First-principles data

| Compound | Space group | Case | Functional | Remark | Result | measured |
|---|---|---|---|---|---|---|
| potassium manganese fluoride | #221 | at the lattice parameters of KCuF$_3$ | GGA-PBE | - | total magnetic moment per atom 1.00 μB/atom | - |
| α-germanium nitride | - | - | MS2 | doubtful: it includes the strain energy of another functional's geometry | formation enthalpy -0.08 eV atom⁻¹ | Ge3N4 (phase not stated): formation enthalpy = -65.3 kJ/mol (298 K) |
| Se1 Te2 Zn3 | #119 | - | Stillinger-Weber (force field) | - | Voigt–Reuss–Hill shear modulus 27.21 GPa; isotropic Young's modulus in the Voigt–Reuss–Hill (VRH) scheme 71.84 GPa; elastic tensor component C$_{11}$ 108.8 GPa; elastic tensor component C$_{12}$ 42.88 GPa; elastic tensor component C$_{13}$ 51.54 GPa; elastic tensor component C$_{33}$ 90.73 GPa | - |
| Hf2 N3 Ti1 | #164 | - | revPBE | - | average DOS within approximately ±0.2 eV of the Fermi level 0.348 states/eV per atom | - |